LDA+SOC gives As_{Se} (site 2 of 3) in La₂Cs₂SSe₃ [No. 156] (16.7% As-doped) (remark: doubtful: the moment doesn't fit the electron count, so bands are partly filled on this k-mesh) a net spin moment of the cell of 0.558 μB, a largest spin moment on one atom of 0.192 μB and a largest orbital moment on one atom, in size of 0.020 μB.

DFT-PBEsol predicts that Mn_{Lu} in fergusonite NbLuO₄ [No. 15] (1 out of 4) has a net spin moment of the cell of 4 μB and a largest spin moment on one atom of 3.300 μB.

N12 predicts that V_{Na} (q = 0) (site 1 of 2) in LaNa₃Cl₆ [No. 148] (supercell size: 30 atoms) has a net spin moment of the cell of 1 μB and a largest spin moment on one atom of 0.122 μB.

DFT-HSE06 gives V_{Zr} (q = 0) (site 2 of 2) in Zr₃Al₂Zn₃N₈ [No. 8] (supercell size: 32 atoms) a net spin moment of the cell of 4 μB and a largest spin moment on one atom of 0.750 μB.

HSEsol gives V_{Mn} (q = 0) in Mn₂CaBaO₅ [No. 123] (supercell size: 36 atoms) (remark: not the ground state) a net spin moment of the cell of 25 μB and a largest spin moment on one atom of 3.610 μB.

PBEsol+SOC predicts that Ta_{Al} (q = 0) in TaTiAlO₆ [No. 102] (supercell size: 36 atoms) has a net spin moment of the cell of 0.000 μB and a largest spin moment on one atom of 0.001 μB.

DFT-r2SCAN gives V_{Al} (q = 0) (site 2 of 5) in Al₇InN₈ [No. 8] (supercell size: 32 atoms) a net spin moment of the cell of 3 μB and a largest spin moment on one atom of 0.614 μB.

DFT (LDA) predicts that Ni_{Cu} in HgCuAgGeS₄ [No. 82] (1 out of 4) has a net spin moment of the cell of 1.072 μB and a largest spin moment on one atom of 0.697 μB.

MS1 gives Sc_{Ti} in ilmenite TiNiO₃ [No. 148] (1 out of 8) (remark: not the ground state) a net spin moment of the cell of 15 μB and a largest spin moment on one atom of 1.656 μB.

DFT-PBEsol gives Sn_{Sb} in MnLiSb [No. 129] (1 out of 8) (remark: doubtful) a net spin moment of the cell of 0.000 μB and a largest spin moment on one atom of 3.735 μB.

DFT-PBEsol predicts that Cr_{Cu} in CuSrF₄ [No. 140] (1 out of 4) (remark: doubtful: the moment doesn't fit the electron count, so bands are partly filled on this k-mesh) has a net spin moment of the cell of 6.358 μB and a largest spin moment on one atom of 2.943 μB.

HSEsol predicts that Co substituting for Cu in Ti4Cu2O [Fd-3m] (1 in 8) has a net spin moment of the cell of 10.38 μB and a largest spin moment on one atom of 1.679 μB.

SOGGA gives V_{Sb} (q = 0) (site 3 of 3) in Al₄InSb₅ [No. 119] (supercell size: 30 atoms) (remark: doubtful) a net spin moment of the cell of 0.499 μB and a largest spin moment on one atom of 0.029 μB.

DFT (LDA) predicts that V_{Al} (q = 0) (site 3 of 3) in Al₃Ga₃P₄As₂ [No. 156] (supercell size: 48 atoms) (remark: doubtful) has a net spin moment of the cell of 1.021 μB.

DFT-r2SCAN gives Pb_{Al} (site 2 of 2) in defect chalcopyrite Al₂ZnTe₄ (1 out of 10) a net spin moment of the cell of 0.995 μB and a largest spin moment on one atom of 0.118 μB.

optPBE-vdW predicts that V_{Pd} (q = 0) in PdCs₃H₅ [No. 127] (supercell size: 36 atoms) has a net spin moment of the cell of 0.003 μB and a largest spin moment on one atom of 0.000 μB.